1. 2,4-dimethyl-1,3-pentadiene adsorbed on bare Cu(111), coverage 1.14 per nm², intact: rev-vdW-DF2 shortest bond from adsorbate C to surface Cu 2.34 Å